Calculated properties

Sr3Sc2O6 (I4/mmm, no. 139), Sc_i by DD-RSH-CAM → triple donor level (3+/2+) above E_v 3.97 eV, triple donor level (3+/2+) below E_c 1.55 eV
ordered Sn0.25Ge0.75O2 (Immm, no. 71), N_O, site 4j at 0.5 0 0.31 by HSE → acceptor level (0/-) above E_v 2.17 eV, acceptor level (0/-) below E_c 1.13 eV
IGZO (P2/m, no. 10), N_O, an ordered alloy by r²SCAN (remark: N_O(+4) may not be converged) → transition level (4+/0) above E_v -0.01 eV
Sr3GaN3 (P6_3/m, no. 176), V_N by HSE (remark: further charges may be stable) → double donor level (2+/+) above E_v 0.47 eV, double donor level (2+/+) below E_c 0.95 eV, donor level (+/0) above E_v 1.41 eV, donor level (+/0) below E_c 0.02 eV
BaGaF5 (P2_12_12_1, no. 19), Zn_Ga by HSE (remark: further charges may be stable) → acceptor level (0/-) above E_v 1.86 eV, acceptor level (0/-) below E_c 6.68 eV
ordered Ga0.75Al0.25N (Pm, no. 6), C_N, site 1a at 0.88 0 0.67 by r²SCAN with HSE06 band edges → donor level (+/0) above E_v 0.66 eV, donor level (+/0) below E_c 3.06 eV, acceptor level (0/-) above E_v 1.24 eV, acceptor level (0/-) below E_c 2.47 eV
kiddcreekite (Cu6SnWS8), W_Sn by r²SCAN with HSE06 band edges (remark: further charges may be stable) → double donor level (2+/+) above E_v 0.60 eV, double donor level (2+/+) below E_c 1.00 eV, donor level (+/0) above E_v 0.98 eV, donor level (+/0) below E_c 0.62 eV
ordered Ge0.4375Si0.5625 (Pm, no. 6), Al_Ge, site 1a at 0.63 0 0.63 by HSE → acceptor level (0/-) above E_v 0.02 eV, acceptor level (0/-) below E_c 0.97 eV
alpha-germanium(IV) nitride, V_N, site 6c at 0.0 0.68 0.04 by HSE (remark: further charges may be stable) → donor level (+/0) above E_v 1.90 eV, donor level (+/0) below E_c 1.89 eV, acceptor level (0/-) above E_v 2.43 eV, acceptor level (0/-) below E_c 1.37 eV
hexagonal La2O3 (P-3m1), vacancy of O next to interstitial H by PBE0 (remark: the atom fills the vacancy) → transition level (3+/+) above E_v 2.70 eV, transition level (+/2-) above E_v 5.21 eV
hafnium orthosilicate (I4_1/amd, no. 141), (Si_Hf + B_Si) complex by HSE → acceptor level (0/-) above E_v 1.52 eV, acceptor level (0/-) below E_c 5.72 eV, double acceptor level (-/2-) above E_v 5.83 eV, double acceptor level (-/2-) below E_c 1.41 eV, triple acceptor level (2-/3-) above E_v 6.23 eV, triple acceptor level (2-/3-) below E_c 1.01 eV
perovskite LaTmO3, H_i by HSE (remark: further charges may be stable; 4f levels left out) → transition level (+/-) above E_v 3.79 eV, transition level (+/-) below E_c 2.66 eV